DFT results

Compound  Space group  Functional  Largest single-site spin moment (m_max) [Bohr magnetons]
Li4Fe3CoO8  R-3m  r²SCAN  4.086